DFT results

YMg2Pd4Zn (R-3m, no. 166); DFT (r2SCAN); occupation n_4d per Y atom 2.1; DOS-weighted average of E − E_F over occupied Y 4d states -2.74 eV; occupation n_4d per Pd atom 9.5; DOS-weighted average of E − E_F over occupied Pd 4d states -3.26 eV; occupation n_3d per Zn atom 10; DOS-weighted average of E − E_F over occupied Zn 3d states -7.28 eV
CrMnGaC (P63mc); DFT (r2SCAN); occupation n_4p per Ga atom 2.3; DOS-weighted average of E − E_F over occupied Ga 4p states -3.68 eV; occupation n_2p per C atom 3.3; DOS-weighted average of E − E_F over occupied C 2p states -4.93 eV
ScMg2Pd5 (I4/mmm, no. 139); DFT (r2SCAN); occupation n_3d per Sc atom 1.7; DOS-weighted average of E − E_F over occupied Sc 3d states -2.73 eV; occupation n_4d per Pd atom 9.5; DOS-weighted average of E − E_F over occupied Pd 4d states -3.02 eV
Cu3Mn3Te2O16 (Cm); r2SCAN+U; occupation n_3d per Cu atom 9.1; DOS-weighted average of E − E_F over occupied Cu 3d states -4.23 eV; occupation n_3d per Mn atom 4.8; DOS-weighted average of E − E_F over occupied Mn 3d states -4.74 eV; occupation n_5s per Te atom 0.7; DOS-weighted average of E − E_F over occupied Te 5s states -10.61 eV
Ca2MgZn4Si3 (P-4m2); DFT (r2SCAN); occupation n_3d per Zn atom 10; DOS-weighted average of E − E_F over occupied Zn 3d states -7.86 eV; occupation n_3p per Si atom 4.1; DOS-weighted average of E − E_F over occupied Si 3p states -3.01 eV
Y4GeCSb (Cmcm, no. 63); DFT (r2SCAN); occupation n_4d per Y atom 1.9; occupation n_4s per Ge atom 1.4; DOS-weighted average of E − E_F over occupied Ge 4s states -8.44 eV; occupation n_4p per Ge atom 3.4; DOS-weighted average of E − E_F over occupied Ge 4p states -2.16 eV; occupation n_2p per C atom 3.3
FeScIrO6 (P-31c, no. 163); r2SCAN+U; occupation n_2p per O atom 4.9; occupied O 2p band center relative to the valence band maximum -3.36 eV
K2Sc2Bi2Se (I4/mmm, no. 139); r2SCAN+rVV10; occupation n_6p per Bi atom 4.2; DOS-weighted average of E − E_F over occupied Bi 6p states -1.68 eV; occupation n_4p per Se atom 4.7; DOS-weighted average of E − E_F over occupied Se 4p states -4.66 eV